DFT results

- amorphous InGaZnO4, In atom (with a share of the trapped electrons; neighbours O at 2.07, 2.22 and 2.28 Å; nearest metal Zn at 3.05 Å; 2.08 Å from the defect) at an O vacancy holding one H (charge -1; as H on metal; the missing O was bonded to 3 In and 1 Zn; nearest metals In at 2.1 Å, In at 2.1 Å, In at 2.4 Å, Zn at 2.4 Å and Zn at 3.0 Å): r²SCAN (remark: a learned potential made the glass; it may ionize in a larger cell; metals trap two of the electrons, and in HSE06 such forms are almost never as stable as charge +1) number of s electrons gained within the atom's sphere on introducing the defect 0.22